| compound | symmetry | system | method | remark | ionization potential (IP) [eV] |
|---|---|---|---|---|---|
| Ba₂ErCl₇(010) surface | #14 | outermost layer Cl, subsurface Er, from the bulk band edges | r²SCAN+rVV10 | 4f levels left out | 7.9 |
| Sr₂MgTeO₆(001) surface | #12 | outermost layer half a layer of Mg, subsurface O, from the bulk band edges | r2SCAN | - | 4.6 |